RuPtAl4 (space group R-3m, rhombohedral), Si_{Al} (4-fold site), 1 out of 16 | r²SCAN | density of electronic states g(E) within roughly 0.4 eV on either side of the Fermi level 0.403 states/eV per atom
ScZr3Rh12 (space group P4/mmm, tetragonal), W_{Zr} (site 2 of 2), 1 out of 6 | PBEsol | density of electronic states g(E) within roughly 0.4 eV on either side of the Fermi level 0.865 states/eV per atom
PdFeCu3Ni2 (space group P1, triclinic) | PBEsol | density of electronic states g(E) within roughly 0.4 eV on either side of the Fermi level 0.790 states/eV per atom | spin polarization near EF -44.66 % | maximum local spin moment 2.862 μB | enthalpy of mixing ΔH_mix from the P-1 end members PdCu4Ni2 and PdFe4Ni2 12.65 meV/atom
BaMg2Ag4Zn (space group R-3m), neutral Ba interstitial, 32-atom cell | r²SCAN+SOC | density of electronic states g(E) within roughly 0.4 eV on either side of the Fermi level 0.417 states/eV per atom
Ti3RuCu2 (space group P4/mmm, tetragonal), neutral V_{Ru}, simulation box of 24 atoms | r²SCAN | density of electronic states g(E) within roughly 0.4 eV on either side of the Fermi level 0.856 states/eV per atom | spin polarization near EF 1.00 % | maximum local spin moment 0.852 μB
Ta2W2MoSi10 (space group Fmm2, orthorhombic), Sn_{Ta} (site 1 of 2), 1 out of 6 | r²SCAN | density of electronic states g(E) within roughly 0.4 eV on either side of the Fermi level 0.171 states/eV per atom
Ni2AuZn (space group P4/mmm), neutral Zn-on-Au antisite, 32-atom cell | LDA | density of electronic states g(E) within roughly 0.4 eV on either side of the Fermi level 1.125 states/eV per atom | spin polarization near EF -1.98 % | net spin magnetisation per cell 0.273 μB | maximum local spin moment 0.020 μB
TiPd9Al2 (space group P4/mmm, tetragonal), Li_{Pd} (site 3 of 4), 1 out of 36 | PBEsol | density of electronic states g(E) within roughly 0.4 eV on either side of the Fermi level 0.560 states/eV per atom
B2 RuAl (space group Pm-3m), Hf substituting for Al, 1 in 16 | LAK | density of electronic states g(E) within roughly 0.4 eV on either side of the Fermi level 0.712 states/eV per atom
Pt3S2Se2Te2 (space group C2/m, monoclinic), neutral Se_{Te}, simulation box of 27 atoms | TM | density of electronic states g(E) within roughly 0.4 eV on either side of the Fermi level 0.240 states/eV per atom
CoNi3Cu2 (space group P-3m1) | HSE06 | density of electronic states g(E) within roughly 0.4 eV on either side of the Fermi level 0.333 states/eV per atom | spin polarization near EF -32.50 % | maximum local spin moment 2.222 μB
CoPtNi2Al4 (space group I4/mmm), Sn substituting for Al, 1 in 16 | MGGAC | density of electronic states g(E) within roughly 0.4 eV on either side of the Fermi level 0.311 states/eV per atom | spin polarization near EF -7.78 % | net spin magnetisation per cell 7.145 μB | maximum local spin moment 1.482 μB
Pu5Os3 (space group C2/c), La substituting for Pu (6-fold site), 1 in 20 | r²SCAN (remark: doubtful) | density of electronic states g(E) within roughly 0.4 eV on either side of the Fermi level 1.610 states/eV per atom | spin polarization near EF 64.73 % | net spin magnetisation per cell 93.33 μB | maximum local spin moment 5.218 μB
TaW2Mo2Si10 (space group I4/mmm, tetragonal), Sb_{Si} (next to 1 Mo, 5 Si and 4 W), doped with 10% antimony | HSE06 | density of electronic states g(E) within roughly 0.4 eV on either side of the Fermi level 0.194 states/eV per atom
SrTiVO5 (space group C2/c, monoclinic) | r²SCAN | density of electronic states g(E) within roughly 0.4 eV on either side of the Fermi level 0.215 states/eV per atom | spin polarization near EF 88.46 % | maximum local spin moment 0.703 μB
InGa2N2As (space group P3m1, trigonal) | PBEsol | density of electronic states g(E) within roughly 0.4 eV on either side of the Fermi level 0.093 states/eV per atom